With PET-OMAD-S (machine-learned potential), we obtain for orthorhombic NbW (space group Cmmm) an energy relative to the Fd-3m order of 19.48 meV/atom.
With RPA@r2SCAN, we obtain for tetragonal NbTa (space group P4/mmm) an energy relative to the Fd-3m order of 10.43 meV/atom.
With RPA@r2SCAN, we obtain for tetragonal TiW (space group P4/mmm) an energy relative to the Fd-3m order of 162.2 meV/atom.